Calculated properties

F6 Fe1 Ta1 (Fm-3m), -2% uniaxial strain along [001] by HSE06 => net magnetic moment μ 0.38 μB per atom
Al3 Mg3 Pt1 Si2 (P-62m) by HSE06 => DOS near E_F (about ±0.2 eV) 0.201 states/eV per atom